Computed values

formula & space group & system & functional & remark & result \\
\hline
LaO$_8$P$_2$RbSr & P6$_4$, no. 172 & - & r2SCAN & - & density 4.19 g/cm³; energy above competing phases -3 meV/atom; cohesive energy 5.85 eV/atom \\
Cs6HfTeF8 & Fm-3m & (110) surface & r2SCAN+rVV10 & about 1.5 eV more on a face of like energy; the crystal distorts in a learned potential & semilocal ionisation energy 2.00 eV; semilocal electron affinity -0.39 eV \\